Computed values

CrP (P-6m2) by r2SCAN -> ρ(300 K) for 8 nm × 8 nm wire from r2SCAN 32.3 micro-ohm cm